Simulation summary

r2SCAN+rVV10 gives In3 K1 S5 (No. 155) a shear modulus of 13 GPa and a Young's modulus of 32 GPa.

r²SCAN gives Ir1 Pt2 (No. 194) a shear modulus of 96 GPa and a Young's modulus of 259 GPa.

r2SCAN+U predicts that Ba2V3O9 (P21) has a shear modulus of 31 GPa and a Young's modulus of 77 GPa.

r²SCAN gives LiPdGa2 (Fm-3m) a shear modulus of 33 GPa and a Young's modulus of 90 GPa.

r²SCAN predicts that In2AlF9 (P321) has a shear modulus of 40 GPa and a Young's modulus of 98 GPa.

r²SCAN gives Cu20 Ge3 Si3 (No. 160) a shear modulus of 54 GPa and a Young's modulus of 145 GPa.

r2SCAN+rVV10 predicts that Bi1 Hf1 Pt1 (No. 216) has a shear modulus of 10 GPa and a Young's modulus of 29 GPa.

r²SCAN predicts that Ag2 Au1 (No. 71) has a shear modulus of 30 GPa and a Young's modulus of 83 GPa.